Computed values

(11$\bar{2}$0) rhombohedral ordered Cd$_{0.25}$Zn$_{0.75}$Te surface [R3m], 8.7 Å film; HSE; electron affinity: 3.26 eV
Cs2CeCl6 [P-3m1], (0001) surface plane, 18.0 Å thick layer; r²SCAN; electron affinity: 5.37 eV
SbAsO3, neutral Sb vacancy in a sheet, 30-atom cell; GGA-PBEsol (remark: doubtful); electron affinity: 5.95 eV
(10$\bar{1}$0) hexagonal Mg$_{3}$N$_{2}$ surface [P6$_{3}$/mmc], 6.0 Å film; HSE12; electron affinity: 2.44 eV
LaBiO$_{4}$, film with its surfaces parallel to the (001) planes, about 10 Å thick (on the ordered crystal's own axes), with Se for the outermost O; HSE; electron affinity: 5.34 eV
(311) cubic CaF$_{2}$ surface [Fm$\bar{3}$m], 6.5 Å film; DFT-LDA; electron affinity: 2.42 eV
(11$\bar{2}$0) trigonal ordered ZnS$_{0.25}$Se$_{0.75}$ surface [P3m1], 7.9 Å film; HISS; electron affinity: 3.19 eV
(11$\bar{2}$0) rhombohedral ordered AlP$_{0.5}$Sb$_{0.5}$ surface [R3m], 8.2 Å film; BEEF-vdW; electron affinity: 4.33 eV
(11$\bar{2}$0) trigonal BeZnTe$_{2}$ surface [P3m1], 6.2 Å film; HSE; electron affinity: 3.50 eV
(110) tetragonal Al$_{2}$CS surface [I$\bar{4}$2d], 7.1 Å film; r2SCAN+D3(BJ); electron affinity: 3.48 eV
(001) monoclinic GeO$_{2}$ surface [C2/m], 15.1 Å film; GGA-PBEsol; electron affinity: 5.87 eV
(10$\bar{1}$1) lonsdaleite Si surface, 7.3 Å film, hydrogen-capped; GGA-PBEsol; electron affinity: 3.76 eV